Simulation summary

DFT-PBEsol run on KTlCdSiS₄ (I222, #23) finished: mean atomic volume = 23.5 Å³ per atom
DFT-r2SCAN run on CaZrV₂O₈ (I-4m2, #119) finished: bulk elastic modulus = 149 GPa
DFT-r2SCAN run on Y2Ir3Ga (P63/mmc), neutral Ir vacancy, 36-atom cell, from the pure elements finished: defect formation energy = 2.32 eV
DFT-r2SCAN run on AgCu₆(1 1 0) slab (Immm, #71), 6.3 Å thick film finished: DOS within ~0.2 eV of EF = 0.327 states/eV per atom
r2SCAN+rVV10 run on rutile vanadium dioxide, Br replacing O, site fraction 1/16 finished: spin polarisation near the Fermi level = 98.00 %, cell spin magnetic moment = 9 μB, highest spin magnetic moment among all atomic sites = 1.110 μB
r2SCAN+SOC run on TaNb₂WS₈ (Pmm2, #25), Sb replacing S (next to 1 Nb and 2 Ta), site fraction 1/16 finished: DOS within ~0.4 eV of EF = 0.488 states/eV per atom
r2SCAN+SOC run on Ti₃HfCN₃ (Amm2, #38), neutral C self-interstitial, supercell size: 32 atoms, reference: pure elements (remark: doubtful: it includes the strain energy of another functional's geometry) finished: defect formation energy = 5.07 eV
DFT-HSE06 run on SrSc₂O₄ (strontium scandate) (Fd-3m, #227), neutral vacant Sr site, supercell size: 56 atoms, reference: pure elements (remark: doubtful: it includes the strain energy of another functional's geometry) finished: defect formation energy = 10.01 eV
DFT-HSE06 run on K₃NiO₂ (P4₂/mnm, #136) finished: highest spin magnetic moment among all atomic sites = 0.935 μB
PBEsol+DMFT run on MgV2O4 (R3m) finished: largest long-lived d-shell local moment in the paramagnetic state = 1.921 μB, largest instantaneous d-shell magnetic moment = 2.136 μB
DFT (LDA) run on Al₂WO₆ (P-31m, #162), neutral vacant Al site, cell size N_atoms = 27 finished: cell spin magnetic moment = 2.98 μB, highest spin magnetic moment among all atomic sites = 0.374 μB
DFT-PBEsol run on BaMoF₆(11-20) slab (R-3m, #166), 3.7 Å thick film finished: electron affinity χ = 4.64 eV
PBEsol+SOC run on GdPtP (P-6m2, #187) finished: magnetic moment per atom = 2.35 μB per atom
HISS run on MnP-type palladium monosilicide (Pnma, #62), Ni replacing Pd, site fraction 1/16 finished: DOS within ~0.4 eV of EF = 0.213 states/eV per atom
DFT-r2SCAN run on ZrNi₅Si (P4/mmm, #123), neutral Si self-interstitial, supercell size: 28 atoms, reference: pure elements finished: defect formation energy = -0.48 eV
DFT-PBEsol run on MgTa4Rh5 (P4/mmm) (remark: without LO-TO splitting) finished: ω_max(Γ) = 293 cm-1